## Cr3Co2SiC (Fd-3m, cubic)
PBEsol results
incompressibility: 282 GPa